Simulation summary

Task: estimate the LDA result for ordered AuAlSe0.5S1.5 in Cm (remark: doubtful).
Answer: electron band mass 0.49 mₑ

Q: What does r2SCAN give for ordered Mg0.75Cd0.25O in C2/m?
A: The electron band mass is 0.32 mₑ.

Task: estimate the HSE06 result for RbGeH2 in C2.
Answer: calculated Eg^dir 2.728 eV, directionally averaged hole effective mass (harmonic mean) 1.811 mₑ, Hill shear modulus 2.87 GPa, polycrystalline Young's modulus (Hill) 7.77 GPa, ν_VRH 0.356 and polycrystalline longitudinal elastic wave velocity vl 2.215 km/s

Q: What does PBEsol+SOC give for Ti3Pt2Au in P4/mmm (on the lattice of Sc3Pt2Au)?
A: The calculated band gap Eg is 0.0 eV.